A Zn atom (bonded to 2 C, and to O and Hf of the surface) of intact adsorbed ZnMe2 on hydroxylated monoclinic HfO2(-111), with 2.3 terminal OH and 2.3 bridging OH per nm² (coverage 0.76 per nm²) was studied in r²SCAN ΔSCF on r²SCAN+rVV10 geometries (remark: not checked against measurements), where its core-level Zn 2p3/2 binding-energy shift (relative to Zn bonded to 2 C in gaseous ZnMe2) equals -1.90 eV, its initial-state part of the Zn 2p3/2 shift (relative to Zn bonded to 2 C in gaseous ZnMe2) equals -0.46 eV and its final-state (screening) part of the Zn 2p3/2 shift (relative to Zn bonded to 2 C in gaseous ZnMe2) equals -1.44 eV.